Calculated properties

PBEsol on HSE06 geometries gives a carbon–fluorine defect pair (Cᵢ–Fᵢ) in 4H-silicon carbide (P6₃mc) (4H polytype, charge -2, spin 1/2, about Cs symmetry, nucleus: F with 4 Si at 1.91 to 2.05 Å, part of the defect, 2.39 Å from the atom with the most spin) (remark: in a test radical the isotropic part was over 25% off the all-electron value) an isotropic ¹⁹F hyperfine coupling a of -5.20 MHz and an axial ¹⁹F hyperfine coupling b (A∥ = a + 2b) of 3.49 MHz.

PBEsol on HSE06 geometries predicts that F on O's site next to P on Si's site in α-quartz SiO2 (P3221) (charge -1, spin 1/2, about C1 symmetry, nucleus: F with 1 Si at 1.69 Å, part of the defect, 2.64 Å from the atom with the most spin) (remark: this charge is never the stable one; in a test radical the isotropic part was over 25% off the all-electron value) has an isotropic ¹⁹F hyperfine coupling a of 130 MHz and an axial ¹⁹F hyperfine coupling b (A∥ = a + 2b) of 65.2 MHz.